Simulation summary

formula  space group  case  theory  remark  result
Sn2Si5  C2/m  -  r²SCAN+rVV10  -  formation enthalpy 0.11 eV per atom
Si8C7Ge  Pmm2  neutral Si vacancy (site 3 of 6), 64-atom cell  r²SCAN  -  mean radial shift ⟨Δr⟩ of the defect's first neighbours (negative if inward) 0.258 Å; greatest distance moved by any host atom 0.286 Å
In₂Al₃P₄Sb  R3m  -  PET-MAD-S 1.6 (machine-learned potential)  -  cell volume per atom 24.3 A^3/atom
monoclinic hafnium molybdate  C2/c  zirconium atom occupying a hafnium lattice site, 1 in every 4 substituted  DFT-LDA  doubtful: it includes the strain energy of another functional's geometry  substitution energy 0.26 eV